Computed values

Within r2SCAN, K7LiSc8Cl16F16 (space group Fmm2) is found to have a low-frequency dielectric constant of 8.